[RPBE] N diffusion in bulk fcc Au (remark: the same calculation in r2SCAN missed its lab check): hopping barrier of interstitial N = 0.66 eV